Computed values

InAu2Sb in R-3m, (11-20) surface, 10.4 Å film
functional: HISS
remark: doubtful: the cell's symmetry or starting geometry may have kept it from a lower structure
work function: 4.6 eV

Ba-Rh-Co-Sn compound BaRhCoSn2 in P4/nmm
functional: DFT-HSE06
atomic volume: 22 Å³ per atom

ZrTiAs2Te2 in Imm2
functional: DFT-HSE06
density of electronic states g(E) within roughly 0.4 eV on either side of the Fermi level: 0.149 states/eV per atom

L12 VIr3
functional: HSEsol
density of electronic states g(E) within roughly 0.4 eV on either side of the Fermi level: 0.355 states/eV per atom

SnC6Si in I-4
functional: HSE12
calculated Eg: 2.6 eV

WC-type NbN in P-6m2
functional: r2SCAN+SOC
density of electronic states g(E) within roughly 0.4 eV on either side of the Fermi level: 0.120 states/eV per atom

CuGe2As3(0 1 0) slab in Imm2, d_slab = 11.8 Å
functional: DFT (LDA)
density of electronic states g(E) within roughly 0.2 eV on either side of the Fermi level: 0.203 states/eV per atom

Y6AlSb2 in P-62m
functional: DFT-PBEsol
calculated Eg: 0.0 eV

barium copper phosphide (Ba2Cu6P3) in P-62m, calcium substituting for barium, 1 out of 6
functional: DFT-PBEsol
ΔE_sub: 0.1 eV

Ag4GeSb3 in Pm-3m
functional: DFT-r2SCAN
ΔEf: 0.3 eV per atom

TiNi4Al5 in P4/mmm, Zn substituting for Ni (site 2 of 2), 1 in 16
functional: r2SCAN+rVV10
ΔE_sub: 1.4 eV

Co5GeSi4(1 1 0) slab in P4/m, d_slab = 18.1 Å
functional: BLYP
remark: doubtful: it includes the strain energy of another functional's geometry
surface energy γ: -0.1 J m-2

Sc-Ru-Ga compound Sc5Ru4Ga in P4/mmm, (1 1 0) facet, d_slab = 9.1 Å
functional: DFT-r2SCAN
calculated Eg: 0.0 eV

V-Cu-Ni compound VCu2Ni in I-4m2
functional: DFT-r2SCAN
density of electronic states g(E) within roughly 0.4 eV on either side of the Fermi level: 0.784 states/eV per atom
spin polarisation near the Fermi level: 38.23 %
largest atomic spin magnetic moment: 1.277 μB

InGa3P3As(11-20) slab in R3m, d_slab = 4.0 Å
functional: HISS
calculated Eg: 2.7 eV

europium titanium oxide (Eu2Ti2O5) in P4/mmm
functional: DFT-PBEsol
atomic volume: 12 Å³ per atom